Ag5Sn (R32) by DFT (PBEsol) -> compression modulus 108 GPa
CaZnAsF (P4/nmm) by DFT (PBEsol) -> compression modulus 65 GPa
BeRu₃Ti₄ (Im3̄m) by DFT (PBEsol) -> compression modulus 207 GPa
TiTaCd₂ (P4/mmm) by MACE-MPA-0 (machine-learned potential) -> compression modulus 122 GPa
Y₆ZnAg (I4/mmm) by MACE-MPA-0 (machine-learned potential) -> compression modulus 44 GPa
antifluorite Na₂Se by DFT (PBEsol) -> compression modulus 25 GPa
Zn₅S₃SeTe (R3m) by DFT (PBEsol) -> compression modulus 67 GPa
Mg₄RhNi (I422) by PET-OMat-S (machine-learned potential) -> compression modulus 61 GPa